DFT results

DFT-r2SCAN run on Cu (fcc) sigma-9 (221)[1-10] symmetric tilt boundary containing Se, one solute atom per 0.77 nm² (remark: only its sign was checked against measurements) finished: effect of solute on work of separation, per solute atom, Rice-Wang (positive = cohesion-enhancing, negative = embrittling), ground-state solute site on either fracture surface = -2.06 eV, ΔW_sep per unit area with the solute on its preferred fracture surface, at the most stable site = -0.43 J/m²